Formula & Case & Functional & Remark & ¹⁷O NMR quadrupolar coupling parameter C_Q [MHz] & EFG asymmetry parameter η \\
\hline
a-InGaZnO4 (cooling rate 270 K/ps) & O atom (bonded to 3 In at 2.04 to 2.15 Å), defect-free, quenched sample 8 & r2SCAN & such values missed their lab check; a learned potential made the glass & 4.27 & 0.35 \\